First-principles data

Crystal; Space group; Case; Theory; Remark; Result
Hf2Se3Te3Zr; P3m1; -; rev-vdW-DF2; -; DOS within ~0.4 eV of EF 0.226 states/eV per atom
MoS3SeTa; P3m1; neutral missing S atom (site 3 of 3), 24-atom simulation cell; PBE+D3(BJ); -; DOS within ~0.4 eV of EF 0.236 states/eV per atom
NbSeTe; P-6m2; neutral O interstitial, 24-atom cell; PBE+D3(BJ); doubtful; DOS within ~0.4 eV of EF 0.748 states/eV per atom
Al2Ga3InSb6; Cm; -; GGA-PBEsol; doubtful: the cells may differ in a second way, such as a distortion that only some of them made, so their differences needn't come from the stated change; DOS within ~0.4 eV of EF 0.398 states/eV per atom
GeSiW; C2/m; In incorporated on the Ge sublattice, sublattice concentration 1/12; GGA-PBE; -; DOS within ~0.4 eV of EF 0.221 states/eV per atom
C2SiTa; P3m1; P incorporated on the C sublattice (site 1 of 6), sublattice concentration 1/24; r2SCAN+D3(BJ)-ATM; -; DOS within ~0.4 eV of EF 0.140 states/eV per atom
α-SnO; P4/nmm; neutral O vacancy, 32-atom cell; GGA-PBEsol; -; DOS within ~0.4 eV of EF 0.059 states/eV per atom
CoNiCu; P3m1; -; vdW-DF-cx; -; "DOS within ~0.4 eV of EF 1.075 states/eV per atom; spin polarisation of the electronic states near the Fermi level -61.88 %; maximum atom-resolved spin moment 1.567 μB"
CHfNNb; R3m; -; GGA-PBEsol; -; DOS within ~0.4 eV of EF 0.313 states/eV per atom
Sr2TiTaO6; P4/mmm; Sn substituting for Ti, 1 in 4; GGA-PBE; -; DOS within ~0.4 eV of EF 0.229 states/eV per atom
BrNbP; P-6m2; neutral missing Nb atom (next to 6 P), biaxial ε∥ = -0.75% on (0001), 24 atoms/cell; DFT-LDA; -; DOS within ~0.4 eV of EF 0.548 states/eV per atom
ordered Zr0.5Ti0.5N; R-3m; -; TPSS; -; DOS within ~0.4 eV of EF 0.409 states/eV per atom
Al12Mo; Im-3; neutral B interstitial defect, 26-atom simulation cell; DFT-LDA; -; DOS within ~0.4 eV of EF 0.293 states/eV per atom
1T-PtSe2; -; -; DFT-LDA; doubtful: the average over energy may be far from the value at the Fermi level itself, and can even change the other way; DOS within ~0.4 eV of EF 0.277 states/eV per atom
HgSeSnTe; Pm; subjected to -1.6% equibiaxial strain parallel to (100), a {100} plane of the underlying tetragonal lattice; r2SCAN+rVV10; doubtful; DOS within ~0.4 eV of EF 0.334 states/eV per atom
1T-NbSe2; P-3m1; -; GFN1-xTB (tight binding); -; DOS within ~0.4 eV of EF 1.034 states/eV per atom
NZr2; P4_2/mnm; Nb incorporated on the Zr sublattice, 6.25% Nb substitution; GGA-PBEsol; -; DOS within ~0.4 eV of EF 0.495 states/eV per atom
ordered PtS0.25Se0.75Te; P3m1; As incorporated on the Te sublattice (site 2 of 4), 25% As substitution; optB88-vdW; -; DOS within ~0.4 eV of EF 0.363 states/eV per atom
Pd2PtSi4Ti; Pm; neutral Si-on-Pd antisite defect (11-fold site), 32-atom simulation cell; GGA-PBE; -; DOS within ~0.4 eV of EF 0.354 states/eV per atom
C8Ta7Zr; I4/mmm; neutral missing Ta atom (site 2 of 3), 32-atom simulation cell; GGA-PBEsol; -; DOS within ~0.4 eV of EF 0.277 states/eV per atom
ordered Hf0.125Zr0.125Ti0.75N; P2/m; -; GGA-PBEsol; -; DOS within ~0.4 eV of EF 0.397 states/eV per atom
ordered Hf0.5Ti0.5IrSi2; Pm; -; GGA-PBEsol; -; DOS within ~0.4 eV of EF 0.505 states/eV per atom
Be4GaRe; F-43m; Zn incorporated on the Ga sublattice, sublattice concentration 1/4; GGA-PBE; -; DOS within ~0.4 eV of EF 0.471 states/eV per atom
ZrMo2; I41/amd; under -0.8% of biaxial strain in the (001) plane; DFT-LDA; -; DOS within ~0.4 eV of EF 0.631 states/eV per atom